crystal & symmetry & theory & result \\
\hline
C₂₄H₂₆N₂O₂Si₂ & P1̄ & r2SCAN+rVV10 & avg. Bader charge (H) 0.03 e \\
ZrNb₃S₆ & P6₃22 & r²SCAN & avg. Bader charge (Zr) 1.90 e; avg. Bader charge (Nb) 1.51 e; avg. Bader charge (S) -1.07 e \\
C16H16Se4 & P21/c & r2SCAN+rVV10 & avg. Bader charge (C) -0.13 e; avg. Bader charge (H) 0.02 e \\
K₂EuCuCl₆ & P1̄ & r2SCAN+U+rVV10 & avg. Bader charge (K) 0.88 e; avg. Bader charge (Eu) 1.83 e; avg. Bader charge (Cu) 0.88 e; avg. Bader charge (Cl) -0.75 e \\
K₃CeU₃Se₈ & R3̄m & r2SCAN+rVV10 & avg. Bader charge (K) 0.81 e; avg. Bader charge (Ce) 1.78 e; avg. Bader charge (U) 1.90 e; avg. Bader charge (Se) -1.24 e \\
ScFe₂Al₁₀ & Cmcm & r²SCAN & avg. Bader charge (Fe) -4.99 e; avg. Bader charge (Al) 0.85 e \\
Ca₂CuAl₇ & P4̄m2 & r²SCAN & avg. Bader charge (Al) -0.23 e \\
C₃₀H₃₂N₂O₂S₂Si₂ & P1̄ & r2SCAN+rVV10 & avg. Bader charge (H) 0.02 e \\
Ti & Cmcm & r²SCAN & avg. Bader charge (Ti) 0.00 e \\
Ba₄Pt & Cmce & r2SCAN+rVV10 & avg. Bader charge (Ba) 0.51 e; avg. Bader charge (Pt) -2.05 e \\
CaLa₂Co₂ & Cmmm & r²SCAN & avg. Bader charge (Ca) 0.36 e \\
Sr₅Sn₂As & I4/mcm & r²SCAN & avg. Bader charge (Sr) 1.27 e; avg. Bader charge (Sn) -1.93 e; avg. Bader charge (As) -2.17 e \\
Pd₂ZnAl₈ & C2/m & r²SCAN & avg. Bader charge (Pd) -3.23 e \\
CoAu₈ & I4/mmm & r²SCAN & avg. Bader charge (Co) 0.66 e; avg. Bader charge (Au) -0.08 e \\
La₂N & R3̄m & r2SCAN+rVV10 & avg. Bader charge (La) 0.92 e; avg. Bader charge (N) -1.83 e \\
PuHIBr & R3m & r2SCAN+rVV10 & avg. Bader charge (Pu) 1.77 e; avg. Bader charge (H) -0.58 e; avg. Bader charge (I) -0.55 e; avg. Bader charge (Br) -0.64 e \\